{"formula": "hexagonal MnRuAs", "sg": "P-62m, hexagonal", "case": "transition: Curie", "xc": "r2SCAN disordered spins", "mean-field Curie temperature from disordered local moments [K]": 884}